With DFT (r2SCAN), we obtain for Sc$_6$GaAl$_3$ in P2$_1$/m a field gradient Vzz (Ga) of 0.83 ×10²¹ V/m², a field gradient's asymmetry (Ga) of 0.47, a quadrupole coupling size (Ga) of 3.45 MHz and a highest NQR line (Ga) of 1.79 MHz.
With r2SCAN+rVV10, we obtain for Sr$_2$Sc$_2$Bi$_2$As in I4/mmm a field gradient Vzz (As) of 6.76 ×10²¹ V/m², a field gradient's asymmetry (As) of 0.00, a quadrupole coupling size (As) of 50.8 MHz and a highest NQR line (As) of 25.4 MHz.
Calculations on La$_7$CoAu$_2$ in C2/c with DFT (r2SCAN) yield a field gradient Vzz (Co) of 10.4 ×10²¹ V/m², a field gradient's asymmetry (Co) of 0.27, a quadrupole coupling size (Co) of 105 MHz and a highest NQR line (Co) of 22.4 MHz.
Calculations on Ba$_3$PdAg in Cmcm with DFT (r2SCAN) yield a field gradient Vzz (Pd) of -1.86 ×10²¹ V/m², a field gradient's asymmetry (Pd) of 0.64, a quadrupole coupling size (Pd) of 29.6 MHz, a highest NQR line (Pd) of 8.31 MHz, a field gradient Vzz (Ag) of -4.04 ×10²¹ V/m² and a field gradient's asymmetry (Ag) of 0.71.
Calculations on BaMn$_4$Sb$_{12}$ in Im-3 with r2SCAN+rVV10 yield a field gradient Vzz (Ba) of -1.91 ×10²¹ V/m², a field gradient's asymmetry (Ba) of 0.90, a quadrupole coupling size (Ba) of 10.9 MHz, a highest NQR line (Ba) of 6.13 MHz, a field gradient Vzz (Mn) of -0.33 ×10²¹ V/m² and a field gradient's asymmetry (Mn) of 0.99.
Calculations on calcium orthostannate in Cmce with DFT (r2SCAN) yield a field gradient Vzz (Ca) of -3.47 ×10²¹ V/m², a field gradient's asymmetry (Ca) of 0.93, a quadrupole coupling size (Ca) of 3.43 MHz, a highest NQR line (Ca) of 0.666 MHz, a field gradient Vzz (Sn) of -7.71 ×10²¹ V/m² and a field gradient's asymmetry (Sn) of 0.48.
With DFT (r2SCAN), we obtain for Ruddlesden–Popper K$_3$Cd$_2$F$_7$ a field gradient Vzz (Cd) of -2.12 ×10²¹ V/m² and a field gradient's asymmetry (Cd) of 0.00.
With r2SCAN+rVV10, we obtain for Ta3SBr6Cl in P3m1 a field gradient Vzz (Ta) of -20.6 ×10²¹ V/m², a field gradient's asymmetry (Ta) of 0.01, a quadrupole coupling size (Ta) of 1579 MHz, a highest NQR line (Ta) of 338 MHz, a field gradient Vzz (S) of -1.14 ×10²¹ V/m² and a field gradient's asymmetry (S) of 0.00.
Calculations on Mg$_2$ZrIn$_5$ in I4/mmm with DFT (r2SCAN) yield a field gradient Vzz (Mg) of 0.92 ×10²¹ V/m², a field gradient's asymmetry (Mg) of 0.74, a quadrupole coupling size (Mg) of 4.43 MHz, a highest NQR line (Mg) of 1.22 MHz, a field gradient Vzz (Zr) of -1.82 ×10²¹ V/m² and a field gradient's asymmetry (Zr) of 0.00.
With DFT (r2SCAN), we obtain for Pd$_{12}$Au$_6$In in R-3 a field gradient Vzz (In) of -0.91 ×10²¹ V/m², a field gradient's asymmetry (In) of 0.00, a quadrupole coupling size (In) of 17.0 MHz and a highest NQR line (In) of 2.83 MHz.
With DFT (r2SCAN), we obtain for ScCoC in C2/m a field gradient Vzz (Sc) of 1.65 ×10²¹ V/m², a field gradient's asymmetry (Sc) of 0.83, a quadrupole coupling size (Sc) of 8.79 MHz, a highest NQR line (Sc) of 1.75 MHz, a field gradient Vzz (Co) of -3.79 ×10²¹ V/m² and a field gradient's asymmetry (Co) of 0.78.
Calculations on RaCuScSe$_3$ in Cmcm with r2SCAN+rVV10 yield a field gradient Vzz (Sc) of 0.83 ×10²¹ V/m², a field gradient's asymmetry (Sc) of 0.64, a quadrupole coupling size (Sc) of 4.41 MHz and a highest NQR line (Sc) of 0.904 MHz.
Calculations on Mn$_3$Cr$_3$S$_8$ in R-3m with DFT (r2SCAN) yield a field gradient Vzz (Cr) of -0.83 ×10²¹ V/m², a field gradient's asymmetry (Cr) of 0.63, a quadrupole coupling size (Cr) of 3.02 MHz and a highest NQR line (Cr) of 1.61 MHz.
With DFT (r2SCAN), we obtain for SrLa(BO$_3$)$_2$ in C2/c a field gradient Vzz (Sr) of -4.97 ×10²¹ V/m², a field gradient's asymmetry (Sr) of 0.74, a quadrupole coupling size (Sr) of 36.7 MHz, a highest NQR line (Sr) of 5.83 MHz, a field gradient Vzz (La) of -9.83 ×10²¹ V/m² and a field gradient's asymmetry (La) of 0.49.
With r2SCAN+rVV10, we obtain for K$_5$NaCl$_6$ in C2/m a field gradient Vzz (Na) of -0.046 ×10²¹ V/m², a field gradient's asymmetry (Na) of 0.30, a quadrupole coupling size (Na) of 0.116 MHz and a highest NQR line (Na) of 0.059 MHz.
Calculations on Mn$_{23}$B$_3$C$_3$ in R3m with DFT (r2SCAN) yield a field gradient Vzz (B) of 0.55 ×10²¹ V/m², a field gradient's asymmetry (B) of 0.18, a quadrupole coupling size (B) of 0.540 MHz, a highest NQR line (B) of 0.271 MHz, a field gradient Vzz (C) of 0.70 ×10²¹ V/m² and a field gradient's asymmetry (C) of 0.24.
Calculations on CsCeBeSe4 in P21/m with r2SCAN+rVV10 yield a field gradient Vzz (Cs) of 6.04 ×10²¹ V/m², a field gradient's asymmetry (Cs) of 0.35, a quadrupole coupling size (Cs) of 0.501 MHz, a highest NQR line (Cs) of 0.106 MHz, a field gradient Vzz (Be) of 0.37 ×10²¹ V/m² and a field gradient's asymmetry (Be) of 0.64.
With DFT (r2SCAN), we obtain for YRuGa$_2$ in Pnma a field gradient Vzz (Ga) of 10.8 ×10²¹ V/m², a field gradient's asymmetry (Ga) of 0.58, a quadrupole coupling size (Ga) of 44.7 MHz and a highest NQR line (Ga) of 23.6 MHz.
Calculations on Ti$_4$Ta$_2$Sn$_3$C$_3$ in C2/c with DFT (r2SCAN) yield a field gradient Vzz (Ta) of 8.67 ×10²¹ V/m², a field gradient's asymmetry (Ta) of 0.16, a quadrupole coupling size (Ta) of 664 MHz and a highest NQR line (Ta) of 142 MHz.
With DFT (r2SCAN), we obtain for MgCd$_3$O$_4$ in P-43m a field gradient Vzz (Mg) of 0.00 ×10²¹ V/m², a field gradient Vzz (Cd) of 5.59 ×10²¹ V/m², a field gradient's asymmetry (Cd) of 0.00, a field gradient Vzz (O) of -1.83 ×10²¹ V/m², a field gradient's asymmetry (O) of 0.00 and a quadrupole coupling size (O) of 1.13 MHz.
With DFT (r2SCAN), we obtain for MnRhPd14 in Amm2 a field gradient Vzz (Mn) of 0.89 ×10²¹ V/m², a field gradient's asymmetry (Mn) of 0.03, a quadrupole coupling size (Mn) of 7.13 MHz, a highest NQR line (Mn) of 2.14 MHz, a field gradient Vzz (Rh) of -4.54 ×10²¹ V/m² and a field gradient's asymmetry (Rh) of 0.65.
Calculations on ZrTi$_2$Pd$_9$ in P4/mmm with DFT (r2SCAN) yield a field gradient Vzz (Ti) of 0.03 ×10²¹ V/m².
With r2SCAN+rVV10, we obtain for C$_{17}$H$_{13}$AgClN$_3$O$_4$S in P-1 a field gradient Vzz (Cl) of 35.6 ×10²¹ V/m², a field gradient's asymmetry (Cl) of 0.17, a quadrupole coupling size (Cl) of 70.2 MHz and a highest NQR line (Cl) of 35.3 MHz.
With DFT (r2SCAN), we obtain for Zr2Ir5Al in Pbam a field gradient Vzz (Zr) of 1.39 ×10²¹ V/m², a field gradient's asymmetry (Zr) of 0.57, a quadrupole coupling size (Zr) of 5.91 MHz, a highest NQR line (Zr) of 1.68 MHz, a field gradient Vzz (Al) of -1.77 ×10²¹ V/m² and a field gradient's asymmetry (Al) of 0.62.
Calculations on SrPtTe in P6$_3$/mmc with r2SCAN+rVV10 yield a field gradient Vzz (Sr) of -0.43 ×10²¹ V/m², a field gradient's asymmetry (Sr) of 0.00, a quadrupole coupling size (Sr) of 3.19 MHz, a highest NQR line (Sr) of 0.532 MHz, a field gradient Vzz (Te) of -28.3 ×10²¹ V/m² and a field gradient's asymmetry (Te) of 0.00.
With DFT (r2SCAN), we obtain for VNiGa in P-62m a field gradient Vzz (V) of -4.60 ×10²¹ V/m², a field gradient's asymmetry (V) of 0.50, a quadrupole coupling size (V) of 5.78 MHz, a highest NQR line (V) of 1.21 MHz, a field gradient Vzz (Ga) of 5.91 ×10²¹ V/m² and a field gradient's asymmetry (Ga) of 0.13.
Calculations on YScRuSi$_2$ in I-4m2 with DFT (r2SCAN) yield a field gradient Vzz (Y) of -1.97 ×10²¹ V/m², a field gradient's asymmetry (Y) of 0.00, a field gradient Vzz (Sc) of 2.05 ×10²¹ V/m², a field gradient's asymmetry (Sc) of 0.00, a quadrupole coupling size (Sc) of 10.9 MHz and a highest NQR line (Sc) of 2.34 MHz.
With r2SCAN+rVV10, we obtain for C$_4$H$_8$Br$_2$N$_4$Zn in P2$_1$/c a field gradient Vzz (Zn) of 0.73 ×10²¹ V/m², a field gradient's asymmetry (Zn) of 0.62, a quadrupole coupling size (Zn) of 2.16 MHz and a highest NQR line (Zn) of 0.608 MHz.
With DFT (r2SCAN), we obtain for Sr3MgNb2O9 in P-3m1 a field gradient Vzz (Mg) of -0.126 ×10²¹ V/m², a field gradient's asymmetry (Mg) of 0.00, a quadrupole coupling size (Mg) of 0.607 MHz, a highest NQR line (Mg) of 0.182 MHz, a field gradient Vzz (Nb) of 1.06 ×10²¹ V/m² and a field gradient's asymmetry (Nb) of 0.00.
With r2SCAN+rVV10, we obtain for RbTlZrTe$_3$ in P2$_1$/m a field gradient Vzz (Rb) of 3.19 ×10²¹ V/m², a field gradient's asymmetry (Rb) of 0.70, a quadrupole coupling size (Rb) of 10.3 MHz, a highest NQR line (Rb) of 5.56 MHz, a field gradient Vzz (Tl) of -6.64 ×10²¹ V/m² and a field gradient's asymmetry (Tl) of 0.51.
Calculations on K$_2$TlBiF$_6$ in R3 with DFT (r2SCAN) yield a field gradient Vzz (Tl) of -0.74 ×10²¹ V/m², a field gradient's asymmetry (Tl) of 0.00, a field gradient Vzz (Bi) of -16.3 ×10²¹ V/m², a field gradient's asymmetry (Bi) of 0.00, a quadrupole coupling size (Bi) of 167 MHz and a highest NQR line (Bi) of 27.8 MHz.
With DFT (r2SCAN), we obtain for FeRhIr in I4mm a field gradient Vzz (Fe) of -2.12 ×10²¹ V/m², a field gradient's asymmetry (Fe) of 0.62, a field gradient Vzz (Rh) of -1.00 ×10²¹ V/m² and a field gradient's asymmetry (Rh) of 0.69.